Within PBE+D4, Li₂Sr₂CTe [Pmn2₁, no. 31] is found to have a theoretical widest band gap in the vicinity of the Fermi level of 0.702 eV and a theoretical energy separation between the highest filled and lowest empty states of 0.702 eV.
Within HSE06 hybrid DFT, a sheet of BiSbTe3 (under +3% of biaxial strain in its plane) is found to have a theoretical widest band gap in the vicinity of the Fermi level of 0.864 eV and a theoretical energy separation between the highest filled and lowest empty states of 0.864 eV.
S at the Br position (S(Br)) in a sheet of AuBr (1/18 substitution) was studied in HSE06 hybrid DFT (remark: doubtful: the cells may be in different spin or electronic states, so their differences needn't come from the stated change), where its theoretical widest band gap in the vicinity of the Fermi level equals 2.472 eV.
α-Ga₂O₃ [R3̄c, no. 167] was studied in r2SCAN meta-GGA, where its theoretical widest band gap in the vicinity of the Fermi level equals 3.415 eV and its theoretical energy separation between the highest filled and lowest empty states equals 3.415 eV. Measurements on Ga2O3 (R-3c) find a band gap of 5.1 eV (α, corundum).